| compound | symmetry | theory | result |
|---|---|---|---|
| C14H18N4O2 | P-1, #2 | r2SCAN+rVV10 | nearest neighbours (C–H) 1.08 Å; nearest neighbours (O–N) 1.23 Å; nearest neighbours (C–N) 1.31 Å |
| Cs2NaLuAs2 | Ibam | r2SCAN+rVV10 | nearest neighbours (Lu–As) 2.77 Å; nearest neighbours (Na–As) 3.04 Å; nearest neighbours (Cs–As) 3.72 Å |
| sumanene (C21H12) | - | r2SCAN+rVV10 | nearest neighbours (C–H) 1.08 Å; nearest neighbours (C–C) 1.38 Å |
| LiTlBe2Cl6 | C2/c, #15 | r2SCAN+rVV10 | nearest neighbours (Be–Cl) 1.96 Å; nearest neighbours (Li–Cl) 2.33 Å; nearest neighbours (Tl–Cl) 3.24 Å |
| TlZnInF6 | Imma, #74 | r²SCAN | nearest neighbours (Zn–F) 1.95 Å; nearest neighbours (In–F) 2.07 Å; nearest neighbours (Tl–F) 2.53 Å |
| RbCuBeSe2 | Cmme, #67 | r²SCAN | nearest neighbours (Be–Se) 2.28 Å; nearest neighbours (Cu–Se) 2.28 Å; nearest neighbours (Rb–Se) 3.54 Å |
| C6H18N16O6 | P-1 | r2SCAN+rVV10 | nearest neighbours (H–O) 0.96 Å; nearest neighbours (H–N) 1.01 Å; nearest neighbours (O–N) 1.23 Å; nearest neighbours (C–N) 1.33 Å; nearest neighbours (N–N) 1.33 Å |
| La2Nb3O8S2 | Pnnm, #58 | r²SCAN | nearest neighbours (Nb–O) 1.82 Å; nearest neighbours (Nb–S) 2.45 Å; nearest neighbours (La–O) 2.48 Å |
| LaAu4Sn12 | Im-3 | r²SCAN | nearest neighbours (Au–Sn) 2.74 Å; nearest neighbours (La–Sn) 3.66 Å |
| C16H12N4O2S | P-1 | r2SCAN+rVV10 | nearest neighbours (C–H) 1.08 Å; nearest neighbours (C–C) 1.22 Å; nearest neighbours (O–N) 1.23 Å; nearest neighbours (C–N) 1.34 Å; nearest neighbours (N–S) 1.61 Å |
| PdAgZn6 | P-6m2, #187 | r²SCAN | nearest neighbours (Zn–Zn) 2.70 Å; nearest neighbours (Pd–Zn) 2.71 Å; nearest neighbours (Ag–Zn) 2.73 Å |
| Ce5Tl3 | I4/mcm, #140 | r²SCAN | nearest neighbours (Ce–Ce) 3.08 Å; nearest neighbours (Tl–Tl) 3.08 Å; nearest neighbours (Ce–Tl) 3.27 Å |
| RbCdIrCl6 | P312 | r2SCAN+rVV10 | nearest neighbours (Ir–Cl) 2.35 Å; nearest neighbours (Cd–Cl) 2.63 Å; nearest neighbours (Rb–Cl) 3.23 Å |
| KLaZnS3 | Pnma, #62 | r²SCAN | nearest neighbours (Zn–S) 2.30 Å; nearest neighbours (La–S) 2.89 Å; nearest neighbours (K–S) 3.19 Å |
| KHoBeF6 | P2_1/m, #11 | r²SCAN | nearest neighbours (Be–F) 1.53 Å; nearest neighbours (Ho–F) 2.22 Å; nearest neighbours (K–F) 2.73 Å |
| Sc6PdAl5 | Cmmm, #65 | r²SCAN | nearest neighbours (Sc–Pd) 2.88 Å; nearest neighbours (Sc–Al) 2.90 Å |